Calculated properties

Crystal, Space group, System, Method, Longitudinal stiffness coefficient C_nnnn along the plane normal n [GPa]
BaZrO3, Pm-3m, "cleavage on the (110) plane, cubic perovskite structure, a cut that shares one atomic plane's atoms between the two sides, with O outermost on both sides", r²SCAN, 294